Simulation summary

At the DD-r²SCAN level, an Al interstitial in α-Al2O3 (R-3c) (total magnetic moment 0 μB for q = +3 and 1 μB for q = +2) (remark: one charge is never the lowest (negative U)) shows an ε(+3/+2) − Ev of 8.02 eV and an Ec − ε(+3/+2) of 2.13 eV.
According to GGA-PBEsol, polar orthorhombic (Pca21) HfO2 with Al on 3.12% of the cation sites and H on 1.56% of the anion sites (stress-free, one quasi-random Hf31AlO63H cell) (remark: not checked against measurements) has a tr(ε∞)/3 of 5.12.
According to r²SCAN+rVV10//rev-vdW-DF2, the bond-breaking step CH3CH2I* → CH3CHI* + hydrogen adatom on ruthenium (0001) with a preadsorbed CH3 density of 5.9 nm⁻² (1.02 nm² surface supercell) (remark: the same calculation in rev-vdW-DF2 missed its lab check on clean surfaces' barriers; an adsorbed state may be short-lived; the barrier may be too high, as the path starts above the reactants' lowest state) has an Ea,rev (from separately adsorbed products) of 0.72 eV.
According to r2SCAN meta-GGA, amorphous Mo2C with one added Ag atom (largest-void insertion with ionic relaxation, mean of the per-site values) (remark: a learned potential made the glass) has an Ag Bader charge in the transition state for the lowest-barrier migration hop of -0.43 e, a Bader volume of Ag at the saddle point of the lowest-barrier hop of 17.4 Å³, a magnetic moment on Ag at the transition state for the lowest-energy-barrier hop of 0 μ_B and a d_min(Ag–X), X = any atom, at the lowest-energy-barrier saddle point of 2.41 angstrom.
According to HSE06 hybrid DFT, Si_Hf defect near the interface between amorphous HfO2 and the amorphous InGaZn4O7 beneath it (2.5 Å deep in the a-HfO2 layer measured from interface 1, bonded to 7 O) (remark: one site in one model; shallow levels aren't counted; includes a wider rearrangement of the stack) has an equilibrium trap charge state with EF at Ev of a-InGaZn4O7 of 2 e and a q(EF = E_CBM), a-InGaZn4O7 of 0.00 e.
At the rev-vdW-DF2//r²SCAN+rVV10 level, the removal of one surface atom as Ge(g) on Ge(111) whose top Ge atoms each carry one H, after 21.7 O per nm² have adsorbed (surface unit cell of 1.25 nm²) (remark: not checked against measurements; a rebuilt layer, which a real surface needn't reach; an upper bound) shows a minimum removal energy over the sites sampled, any ligands coming from the surface of 4.81 eV.
At the PBEsol on HSE06 geometries level, a La–S defect pair (La_Hf–S_O) in monoclinic HfO2 (P21/c) (charge 0, spin 1/2, on the O site with 3 Hf at a mean 2.08 Å, about C1 symmetry, nucleus: La with 6 O at 2.24 to 2.45 Å and 1 S at 2.94 Å, part of the defect, 2.94 Å from the atom with the most spin) (remark: this charge is never the stable one) shows a Voronoi spin population of the atom of 0.027 electrons.
According to r²SCAN on r²SCAN+rVV10 geometries, HfS2 (P-3m1) with Cl on 2.08% of the S sites (6.2×10²⁰ cm⁻³) (bulk layered crystal, periodic array of neutral dopants, at the undoped r2SCAN+rVV10 lattice, no spin-orbit coupling) (remark: not checked against measurements) has a dopant scattering strength for electrons 0.00 eV from the band edge at scattering vector 1.00 Å⁻¹, as rms matrix element times cell volume of 25 eV Å³.
At the r²SCAN+rVV10 level, a free-standing (100) film of 6 cation layers cut from polar orthorhombic (Pca21) Hf0.5Zr0.5O2 (polar axis c, Hf and Zr in alternate planes, 1×2 cell, bare, doped with 1 Y for Hf and 1 interstitial H per 51 Å² cell, dopants in the outermost cation layer at the face with the lower vacuum level before doping) (remark: not checked against measurements; the doped film is only metastable) shows an average bond-vector distortion on doping, cation layer 1 counted from the higher-vacuum-level face of the undoped film of 0.00 angstrom, an average bond-vector distortion on doping, cation layer 2 counted from the higher-vacuum-level face of the undoped film of 0.00 angstrom, an average bond-vector distortion on doping, cation layer 3 counted from the higher-vacuum-level face of the undoped film of 0.00 angstrom, an average bond-vector distortion on doping, cation layer 4 counted from the higher-vacuum-level face of the undoped film of 0.02 angstrom, an average bond-vector distortion on doping, cation layer 5 counted from the higher-vacuum-level face of the undoped film of 0.08 angstrom and an average bond-vector distortion on doping, cation layer 6 counted from the higher-vacuum-level face of the undoped film of 0.18 angstrom.
At the r²SCAN on r²SCAN+rVV10 geometries level, intact adsorbed GaMe3 on a-Si3N4 whose surface holds 4.3 F and 4.3 NH per nm² (areal coverage of 0.86 per square nanometer) (remark: one small patch, and a learned potential made the glass; the surface is metastable, as it has a lower form) shows a vacuum-level shift upon adsorption (vs. the adsorbate-free surface) of 0.66 eV.
According to PBEsol ΔSCF on HSE06 geometries, a Si atom (bonded to 3 Si at 2.35 to 2.50 Å; 2.0 Å from the defect's centre; 7.6 Å into the Si0.75Ge0.25 from the other interface) at a Si vacancy (charge -1; spin moment 1 μB; 7.6 Å into the Si0.75Ge0.25 from the interface) in a stack of Si0.75Ge0.25 biaxially strained to match the underlying Si(001) substrate (remark: atoms' shifts narrowly missed their lab check; one small model of the interface; the frozen core made Si's shifts 12% too large in test molecules) has an initial-state Si 2p CLS vs. the mean line of the defect-free Si0.75Ge0.25 interior of 0.12 eV.
According to HSE06 on r²SCAN geometries, a Ga atom (neighbours O at 1.80, 1.80 and 1.85 Å; nearest metal Ga at 3.18 Å; 1.88 Å from the defect) at an O vacancy with one H 3.7 Å away (charge 0; as H on metal; the missing O was bonded to 3 Ga; the metals nearest to the vacant site are Ga at 1.8 Å, Ga at 1.9 Å, In at 2.7 Å, Ga at 2.9 Å and Ga at 3.8 Å) in non-crystalline In-Ga oxide of metal composition In:Ga = 1:2 (remark: not checked against measurements; a learned potential made the glass; this method's Ga and In couplings were 30 to 70% too small in two measured radicals; the isotropic part lacks core polarization; this form is never the stable one in HSE06) has a ⁶⁹Ga isotropic hyperfine coupling constant of 256 MHz, a smallest-magnitude principal value of the ⁶⁹Ga hyperfine tensor of 237 MHz, a principal ⁶⁹Ga hyperfine coupling constant of intermediate magnitude of 239 MHz and a ⁶⁹Ga hyperfine principal value (largest in magnitude) of 291 MHz.